DFT results

We ran GGA-PBEsol on the neutral C vacancy (V_{C}) (next to 4 Si) in hexagonal PbSi₂C₃ (P6₃mc, no. 186) (relative to the pure elements, supercell of 36 atoms) and found that its E_f is 3.3 eV. Measurements on BN (cubic, F-43m) find an electron affinity of -0.3 eV. We ran DFT-LDA on a two-dimensional crystal of hexagonal BN (P-6m2, no. 187) (thickness 1 layer) and found that its CBM depth below vacuum is 1.5 eV. When CuPt-ordered GaAlAs2 (R3m) is calculated with rSCAN (remark: doubtful: it includes the strain energy of another functional's geometry), the formation energy from the elements is -0.5 eV/atom. We ran GGA-PBEsol on a neutral P antisite on the Ga site (P_{Ga}) in cubic ordered Al₀.₂₅Ga₀.₇₅P (P-43m, no. 215) (periodic cell with 32 atoms) and found that its avg. 1NN radial relaxation around the defect (+ outward, − inward) is 0.038 Å and its displacement d_max of the most displaced host atom is 0.038 Å. We ran MACE-MPA-0 (machine-learned potential) on the (101) facet of tetragonal Mo₂WNb₂ (I4/mmm, no. 139) (12.6 Å thin film) and found that its surface energy σ is 2.9 J m-2. When the (100) facet of tetragonal NiPd₂RuGe₂ (P4/nmm, no. 129) (3.6 Å thin film) is calculated with DFT-LDA, the D(E) averaged from about 0.2 eV below to about 0.2 eV above EF is 0.981 states/eV per atom. When the neutral Ge vacancy (V_{Ge}) in rhombohedral GeBi₂Te₄ (R3m, no. 160) (relative to the pure elements, supercell of 28 atoms) is calculated with DFT-LDA (remark: doubtful: it includes the strain energy of another functional's geometry), the E_f is 1.4 eV. When the (111) facet of cubic YB₆ (Pm-3m, no. 221) (4.7 Å thin film) is calculated with r²SCAN, the calculated band gap is 0.2 eV. When orthorhombic NiPtSi₂ (Pmn2₁, no. 31) is calculated with GGA-PBE, the volume is 14 Å3/atom. Experimentally, Na3Sb (α, P63/mmc) has a band gap of 1.1 eV. We ran LDA (VWN) on orthorhombic Na₃Sb (Immm, no. 71) and found that its calculated band gap is 0.4 eV. When hexagonal CoMnAs (P-62m, no. 189) is calculated with GGA-PBE, the volume is 13 Å3/atom. When a (110)-cut slab of AlAs (ca. 10 Å thick, outermost arsenic exchanged for antimony) is calculated with GGA-PBE, the CBM depth below vacuum is 4.4 eV. Experiment gives SiO2 (amorphous) an ionisation energy of 9.4 eV. We ran GGA-PBE on the (001) facet of low cristobalite (SiO₂) (8.9 Å thin film) and found that its VBM depth below vacuum is 8.1 eV. When a (10-10)-cut slab of NbTa₂P₃ (thickness ≈ 10 Å, indexed as {11-20} in the underlying hexagonal cell, Mo substituted for the outermost Ta) is calculated with GGA-PBEsol, the D(E) averaged from about 0.2 eV below to about 0.2 eV above EF is 0.590 states/eV per atom. We ran GGA-PBEsol on a neutral Ir antisite on the Nb site (Ir_{Nb}) in cubic IrNbTa₂ (Fm-3m, no. 225) (relative to the pure elements, supercell of 32 atoms) and found that its E_f is 0.4 eV. When a neutral Cr-on-Mo antisite in W2MoCrN4 (P3m1) (32-atom cell, from the pure elements) is calculated with GGA-PBE (remark: doubtful), the E_f is -0.1 eV. Measurements on MnO (R-3m) find an ordered moment of 4.7 μB (NaCl type, rhombohedrally distorted, for Mn). When rhombohedral MnO (R-3m, no. 166) is calculated with r2SCAN+rVV10, the highest spin magnetic moment among all atomic sites is 4.159 μ_B. We ran GGA-PBEsol on a P-for-Te substitution (P_{Te}) (6-fold site) in a sheet of SnSb₂Te₄ (P doping level: 25%) and found that its vacuum work function is 4.8 eV. When monoclinic In₅AlGa₆As₃Sb₉ (Cm, no. 8) is calculated with r²SCAN, the mean nearest-neighbour (NN) distance of aluminum for a coordination number of 4 is 2.647 Å and the mean nearest-neighbour (NN) distance of indium for a coordination number of 4 is 2.743 Å. We ran MACE-MPA-0 (machine-learned potential) on monoclinic HfMgO₃ (C2/m, no. 12) and found that its Hill-averaged shear modulus GH is 52.16 GPa, its VRH Young's modulus is 137.6 GPa, its largest normal-mode wavenumber at the simulation cell's Brillouin-zone center is 706.4 cm^-1, its Voigt-Reuss-Hill Poisson ratio ν_VRH is 0.319, its longitudinal acoustic velocity (polycrystalline average) is 5.500 km/s and its polycrystalline transverse sound velocity is 2.834 km/s. We ran r²SCAN on the (010) facet of orthorhombic VTaP₂ (Imm2, no. 44) (6.6 Å thin film) (remark: doubtful: it includes the strain energy of another functional's geometry) and found that its surface energy σ is 2.7 J m-2. We ran DFT-LDA on a two-dimensional crystal of rhombohedral WSSe (R3m, no. 160) (thickness 1 layer) and found that its formation energy from the elements is -0.8 eV/atom. We ran GGA-PBEsol on CsTiI3 (Pm-3m) and found that its formation energy from the elements is -1.1 eV/atom. We ran PBE+D3(BJ) on a sheet of beta-GaSe (P63/mmc) (2 layers) and found that its energy of cleavage is 0.3 J m-2. When a (10-10)-cut slab of PdTe₂ (ca. 11 Å thick, outermost tellurium exchanged for iodine) is calculated with GGA-PBE, the D(E) averaged from about 0.2 eV below to about 0.2 eV above EF is 0.295 states/eV per atom. We ran PET-OMAD-S (machine-learned potential) on a neutral Te antisite on the Sn site (Te_{Sn}) in trigonal WSnS₂TeSe (P3m1, no. 156) (relative to the pure elements, supercell of 24 atoms) (remark: doubtful: it includes the strain energy of another functional's geometry) and found that its E_f is 1.3 eV. We ran revPBE+D3(BJ) on the neutral Li vacancy (V_{Li}) in cubic GaBaLi₃Te₄ (P-43m, no. 215) (relative to the pure elements, supercell of 36 atoms) (remark: doubtful: it includes the strain energy of another functional's geometry) and found that its E_f is 0.1 eV. We ran PW91 on Cd substituting for In in InCu3O2 (R-3m) (1 in 4) (remark: doubtful: it includes the strain energy of another functional's geometry) and found that its substitution energy is 0.4 eV. When trigonal Cu₃PtNi₂Ir₃ (P31m, no. 157) is calculated with GGA-PBE, the volume is 13 Å3/atom. When the (010) surface of HfZrO4 (P21/m) (5.4 Å film) is calculated with DFT-LDA, the VBM depth below vacuum is 6.0 eV. When the (010) facet of monoclinic VTiTa₂C₄ (C2/m, no. 12) (4.6 Å thin film) is calculated with GGA-PBEsol, the vacuum work function is 4.1 eV. When orthorhombic TiSiO₄ (Cmmm, no. 65) is calculated with GGA-PBEsol, the calculated band gap is 1.0 eV.